Calculated properties

crystal; space group; case; method; remark; Voronoi spin population of the atom [electrons]
zinc-blende SiGe; F-43m, #216; vanadium interstitial, an ordered alloy, charge +1, spin 2, about Td symmetry, nucleus: Si with 4 Ge at 2.40 Å, 9.91 Å from the atom with the most spin, mean of 12 alike; HSE; "the ground state is unsure; a mean over unlike nuclei or directions"; 0.001
HZO; Pc, #7; nearest-neighbor W_Hf–La_Hf pair, polar orthorhombic phase, Hf and Zr in alternate (001) planes, charge -1, spin 1, about C1 symmetry, nucleus: W with 7 O at 2.02 to 2.19 Å, part of the defect and with the most spin; r²SCAN on HSE06 geometries; -; 1.466